Computed values

N_{O}–Ti_{Hf} in ferroelectric orthorhombic hafnium dioxide (charge 0, spin 1/2, on the O site with 3 Hf at a mean 2.10 Å, about C1 symmetry) was studied in HSE06 (remark: this charge is never the stable one; the electron may be partly the host's own), where its net unpaired spin on all hafnium atoms combined equals -0.01 electrons, its net unpaired spin on all nitrogen atoms combined equals 0.85 electrons, its net unpaired spin on all oxygen atoms combined equals 0.18 electrons and its net unpaired spin on all titanium atoms combined equals -0.02 electrons.